First-principles data

Compound, Case, Theory, Closest Nb-Mo separation at the solute atom [angstrom], QTAIM charge of the Nb solute [e], Voronoi volume VV of solute Nb [Å^3]
Nb at the bcc Mo Σ5 (210)[001] symmetric tilt GB, "most stable site, one solute atom per 0.89 nm²", r2SCAN, 2.75, 0.75, 18.5